DFT-r2SCAN gives NaBBr4 (space group Cmcm) a hole conductivity effective mass (directional harmonic mean) of 2.336 mₑ.
SevenNet-l3i5 (machine-learned potential) gives Mg2Sc3AlO8 (space group R-3m) a lowest optical-branch frequency at the BZ center (negative for an imaginary mode) of 127.1 cm-1.
PET-OMAD-S+D3(BJ) (machine-learned potential) predicts that C12Cl8N4S2 (space group C2/m, #12) (at p = 3 GPa) has a volume per atom of 13.9 Å3/atom.
DFT-HSE06 gives YI3 (space group P63/m, #176) (remark: doubtful: it relaxed to a cell whose proportions differ from the given one's by over 8%) a theoretical E_g (direct) of 3.267 eV.
DFT-PBEsol predicts that GeSi2 (space group Cmcm) has a volume per atom of 16.8 Å3/atom.
DD-PBE0 gives MgC2 (space group C2/m, #12) a theoretical band gap of 4.13 eV.
PET-MAD-S 1.6 (machine-learned potential) gives Nb3PbC (space group Cmcm) a B_0 of 136 GPa.
WC gives SrCaNi8Sn4 (space group I422, #97) (biaxial ε_∥ = +2.4%, (110) plane) an electronic density of states near the Fermi level (within about 0.4 eV) of 0.758 states/eV per atom.
PET-OMat-S (machine-learned potential) predicts that NiZnC6N6 (space group Fm-3m, #225) has a formation energy from the elements of 0.35 eV/atom.
PET-OMat-S (machine-learned potential) gives Co2Nb3Ge4 (space group C2/m, #12) a Voigt–Reuss–Hill shear modulus of 53.15 GPa, a Young's modulus (Voigt–Reuss–Hill average) of 143.8 GPa, a Poisson's ratio (Voigt–Reuss–Hill average) of 0.353, a longitudinal wave velocity of the polycrystalline aggregate of 5.326 km s⁻¹, a transverse wave speed c_T in a polycrystalline solid of 2.540 km s⁻¹ and a θ_D^el of 341.9 K.
GLLB-SC predicts that Hf4ZrS10 (space group C2/m) (+3% shear strain between [010] and [001]) has a theoretical band gap of 1.98 eV.
mBEEF predicts that ZrTiTe4 (space group P2/m, #10) (biaxial ε_∥ = -2.4%, (100) plane) (remark: doubtful: the average over energy may be far from the value at the Fermi level itself, and can even change the other way) has an electronic density of states near the Fermi level (within about 0.2 eV) of 0.306 states/eV per atom.